the reaction RuCl2(CO)3* → RuCl(CO)3* + Cl* on Ru(0001) precovered with 3.9 Cl per nm², 1.02 nm² cell; RPBE//rev-vdW-DF2; ETS(covered) − ETS(clean), both relative to the gas phase: 1.36 eV
cubic Ta (Im-3m), Ag_Ta at the 71° mixed 1/2⟨111⟩ dislocation, Burgers vector b = 1/2⟨111⟩, ξ = ⟨111⟩, glide on (110), linear defect density of 1 per 8.5 Å; r2SCAN on PBEsol geometries (remark: this method missed its lab check); defect–dislocation binding energy, positive for attraction: 0.22 eV
monoclinic HfO2(-111) after fluorination to a coverage of 18.3 F/nm², recoil ejection of HfF from the surface, 22.28 eV recoil along the outward surface normal applied to HfF as a unit, bridging ligands included, 3 Hf-O, 3 Hf-F and 1 F-Hf surface bonds, Hf 2.23 Å beneath the topmost atom, 1.31 nm² supercell, T = 0 K, single MD trajectory; r2SCAN molecular dynamics; net potential-energy increase ΔEp after 12.83 fs: 2.16 eV; net potential-energy increase ΔEp after 23.14 fs: 3.65 eV; net potential-energy increase ΔEp after 36.39 fs: 4.34 eV; net potential-energy increase ΔEp after 50.23 fs: 5.90 eV; net potential-energy increase ΔEp after 65.19 fs: 8.19 eV; net potential-energy increase ΔEp after 82.41 fs: 9.83 eV
amorphous Ga2O3 (a-Ga2O3), Ga atom (bonded to 4 O; 3.64 Å from the defect) at an O vacancy (charge 0; the missing O was bonded to 2 Ga; nearest metals Ga at 1.4 Å, Ga at 1.6 Å, Ga at 2.7 Å, Ga at 3.6 Å and Ga at 3.6 Å); DFT-r2SCAN (remark: not checked against measurements; a learned potential made the glass; with the core hole its sign may differ); initial-state chemical shift of the Ga 1s binding energy from its mean in the defect-free film: 0.07 eV; defect-induced initial-state shift in the Ga 1s binding energy of the same atom: 0.09 eV
α-Al2O3 (R-3c), Mg on Al's site next to interstitial Cu, charge -1, spin 1/2, about C3 symmetry, nucleus: O with 4 Al at 1.81 to 2.00 Å, 4.38 Å from the atom with the most spin, mean of 3 alike; DFT-HSE06 (remark: this charge is never the stable one; the sign means little, as η is near 1); CQ(¹⁷O): -2.23 MHz; asymmetry of the EFG tensor: 0.95
bare Ni(111), N atom (in C6H18N3Ti; bonded to 2 C and Ti, and to Ni of the surface) of the adsorbed product of the step Ti(NMe2)4 → Ti(NMe2)3* + NMe2*, coverage 1.20 per nm²; r2SCAN+rVV10 (remark: the product may have lower forms); internuclear distance of the nitrogen-carbon bond: 1.46 Å; internuclear distance of the nitrogen-titanium bond: 2.03 Å; d(N–Ni_surf): 2.05 Å; height h above the top non-H atom of the adsorbate-free slab: 2.3 Å
the reaction AlH(CH3)2* → Al(CH3)2* + H* on Al/Ni-terminated NiAl(110) precovered with 3.7 (Cp) per nm², 1.64 nm² cell; RPBE//rev-vdW-DF2 (remark: this method puts whole depositions too far uphill; the layer rearranges into a higher form than its reference, and a lower one may exist; an adsorbed state may be short-lived); reaction energy with each species adsorbed separately: 0.17 eV
bare Si0.5Ge0.5(100), with buckled dimers (p(2×2)), F atom (bonded to C; one of 6 alike) of intact adsorbed hexafluorobutadiene, coverage 0.82 per nm²; r2SCAN ΔSCF on r2SCAN+rVV10 geometries (remark: its lab check passed, but had no case like this; one random arrangement of the alloy); F 1s BE (vs. E_vac of the adsorbate-free surface, one-point calibration to experiment): 691.28 eV
BN (F-43m), Mn on B's site, charge 0, spin 2, about D2d symmetry, nucleus: Mn with 4 N at 1.81 to 1.82 Å, part of the defect and with the most spin; r2SCAN on HSE06 geometries (remark: transition-metal guests' couplings missed their lab check; the ground state is unsure; the orbital term is left out, and may be large); ⁵⁵Mn isotropic hyperfine coupling constant: -50.3 MHz; ⁵⁵Mn dipolar HFC constant (A∥ − A_iso)/2: 9.09 MHz
orthorhombic antipolar ZrO2 (space group No. 61, Pbca) containing lanthanum on 6.25% of its cation sites and charge-balancing oxygen vacancies on 1.56% of its O sites, lattice-matched to the polar phase's (111) plane under 0% biaxial strain, own minimum-energy orientation, cation disorder from a single Zr30La2O63 SQS; HSE06 on r2SCAN+rVV10 geometries (remark: not checked against measurements); shift of the highest occupied level from its position in the polar Pca2_1 film, using anion alignment: -0.06 eV; CBM position referenced to the CBM of the polar Pca21 film, using anion alignment: 0.07 eV
hydroxylated monoclinic ZrO2(001), with 7.5 bridging OH per nm², reaction O-Zr(C5H5)(NMe2)2* + H2O → O-Zr(C5H5)(NMe2)(OH)* + HNMe2 (co-reactant's ligand exchange; following O-H* + ZrCp(NMe2)3 → O-Zr(C5H5)(NMe2)2* + HNMe2; the grafted Zr is bonded to two O and one OH of the surface), 1.07 nm² cell; transition-state theory on r2SCAN+rVV10 (remark: this method missed its lab check on barriers; a higher saddle may lie on the way; the barrier may be largely the molecule's release from another site); log10 of the pseudo-first-order rate constant (s⁻¹) for reaction of a free site with the gas at 1 Torr and 200 °C: 2.4; log10 of the pseudo-first-order rate constant (s⁻¹) for reaction of a free site with the gas at 1 Torr and 300 °C: 2.3; log10 of the pseudo-first-order rate constant (s⁻¹) for reaction of a free site with the gas at 1 Torr and 400 °C: 2.3; log10(k/s⁻¹) from the adsorbed state at 100 °C: 1.7; log10(k/s⁻¹) from the adsorbed state at 200 °C: 4.0; log10(k/s⁻¹) from the adsorbed state at 300 °C: 5.5
gas-phase ligand exchange In(CH3)3 + Si(CH3)3(N(CH3)2) → In(N(CH3)2)(CH3)2 + Si(CH3)4; transition-state theory with Eckart tunneling on ωB97M-V//ωB97X-D3(BJ) (remark: not checked against measurements); log10 of the ratio of reaction rate to collision rate at 100 °C in the high-pressure limit: -25.7; log10 of the ratio of reaction rate to collision rate at 200 °C in the high-pressure limit: -22.0; log10 of the ratio of reaction rate to collision rate at 300 °C in the high-pressure limit: -19.6; log10 of the ratio of reaction rate to collision rate at 400 °C in the high-pressure limit: -17.9
cubic GaP (F-43m), phosphorus recoil atom, [-0.08 -1 -0.75] knock-on in a 144-atom cell at 0 K, 4-fold coordinated by Ga, launched 33° from the vector to a bonded neighbour, initial line of flight passing 0.6 Å from the P atom 3.8 Å ahead; r2SCAN molecular dynamics (remark: not checked against measurements; from the kinematics of one head-on collision with a free atom); threshold H ion energy for any lasting displacement damage: 161 eV; threshold He ion energy for any lasting displacement damage: 48.6 eV; threshold B ion energy for any lasting displacement damage: 25.7 eV; threshold F ion energy for any lasting displacement damage: 20.9 eV; threshold Ar ion energy for any lasting displacement damage: 20.0 eV; threshold As ion energy for any lasting displacement damage: 23.8 eV
bare Co(0001), ordered monolayer of the carboxylic acid C7HF5O2 (R-COOH → RCOO* + ½ H2, R = pentafluorophenyl), 3.81 molecules per nm², 2 per cell; rev-vdW-DF2 (remark: not checked against measurements); reaction energy per molecule relative to the uncoated surface and gas-phase molecules (negative = favorable): -1.52 eV; energy change per unit area on reaction of the gas with the uncoated surface (negative if energy is released): -5.8 eV/nm²; Φ_bare: 5.23 eV
reaction AlH3(N(CH3)3)* → AlH3* + N(CH3)3* on Mo(110) precovered with 2.9 (CH3)3CN per nm², A = 1.75 nm²; rev-vdW-DF2 (remark: this method missed its lab check on clean surfaces' barriers; it may split as it lands; only an estimate, as no saddle converged); activation energy from the adsorbed reactant: 1.23 eV
cubic InP (F-43m), Sn hopping between interstitial positions, path: the lowest for long-range travel, charge 0; DFT-PBEsol (remark: a rival form or path lies close; the same calculation in r2SCAN missed its lab check); lowest principal component of the activation elastic dipole tensor, transition state minus the orientation average of the ground state (positive if the crystal expands): -1.8 eV; intermediate principal value of the saddle-point elastic dipole tensor relative to the orientation-averaged ground state (positive = expansive): -0.8 eV; maximum eigenvalue of the elastic dipole difference P_saddle − ⟨Pgs⟩, with ⟨ ⟩ the average over orientations (positive = expansive): 3.2 eV
a-In-Zn-O (cation ratio In:Zn = 1:5), O atom (bonded to 2 In and 2 Zn; 3.74 Å from the defect) at interstitial H (charge +1; as a hydroxyl; nearest metals Zn at 2.2 Å, Zn at 2.3 Å, Zn at 2.4 Å, Zn at 2.5 Å and Zn at 2.6 Å); DFT-r2SCAN (remark: such values missed their lab check; a learned potential made the glass); ¹⁷O quadrupolar coupling constant C_Q: 2.05 MHz; asymmetry ηQ of the quadrupole coupling tensor: 0.73
product-side complex of the gas-phase silylation Zr(N(CH3)2)4 + Si2H6 = Zr(N(CH3)2)3(SiH3) + SiH3N(CH3)2, multiplicity: singlet; PW6B95-D3(BJ)//ωB97X-D3(BJ) (remark: not checked against measurements); 298 K enthalpy referenced to the isolated reactants: -15.0 kJ/mol
amorphous 2:3:1 indium-gallium-zinc oxide, O atom (bonded to 1 In, 1 Ga and 1 Zn; 3.18 Å from the defect) at interstitial H (charge -1; as a hydroxyl; nearest metals Ga at 2.3 Å, Ga at 2.3 Å, Ga at 2.7 Å, In at 2.8 Å and In at 2.9 Å); DFT-r2SCAN (remark: such values missed their lab check; a learned potential made the glass; metals trap two of the electrons, and in HSE06 such forms are almost never as stable as charge +1); ¹⁷O quadrupolar coupling constant C_Q: 4.78 MHz; asymmetry ηQ of the quadrupole coupling tensor: 0.40
the reaction Al(CH3CH(CH2)CH3)(dmap)* → Al(dmap)* + CH3CH(CH2)CH3* on Al/Cu-terminated η2-CuAl(001) (axes b < c < a), dmap: 1-dimethylamino-2-propoxide; RPBE//rev-vdW-DF2; activation energy from the adsorbed reactant: 0.79 eV
interstitial H near the GeO2/Ge(111) interface, depth of 2.2 Å in amorphous GeO2 from interface 1, 1 O neighbor(s) in charge state +1, 1 O neighbor(s) in charge state -1; TASK (remark: one site in one model; includes a wider rearrangement of the stack; the H stays a proton, with its electrons on the stack's own atoms; the same calculation in HSE06 missed its lab check); +1/-1 CTL with respect to the VBM of Ge: 0.55 eV
α-cristobalite SiO2(101) with 4.9 Q³ silanols/nm², C atom (bonded to 3 H and C; one of 6 alike) of intact adsorbed Ga(iPr)3, adsorbed at an areal density of 0.61/nm²; r2SCAN on r2SCAN+rVV10 geometries; Bader atomic charge q(C) in the electronic ground state: 0.12 e; Bader charge on core-ionised C, counting the hole's positive charge: -1.07 e; number of electrons gained by the adsorbate on core-hole formation from Bader analysis, which overestimates the charge transfer: 0.05; initial-state ΔBE(C 1s) range across like atoms (max − min): 0.58 eV
gas-phase dissociation CoCp(CO)(NMe3)⁺ → CoCp(NMe3) + CO⁺; ωB97M-V//ωB97X-D3(BJ) (remark: not checked against measurements; the double hybrid and the other functionals disagree); fragmentation energy at 0 K: 9.59 eV
amorphous 5:1:3 indium-gallium-zinc oxide, O atom (bonded to 2 In and 2 Zn; 3.48 Å from the defect) at interstitial H (charge -1; as a hydroxyl; nearest metals Ga at 2.3 Å, Zn at 2.4 Å, In at 2.7 Å, Zn at 2.8 Å and In at 2.9 Å); LAK on r2SCAN geometries (remark: such values missed their lab check; a learned potential made the glass; it may ionize in a larger cell; metals trap two of the electrons, and in HSE06 such forms are almost never as stable as charge +1; includes a lasting rearrangement of the glass); ¹⁷O quadrupolar coupling constant C_Q: -3.01 MHz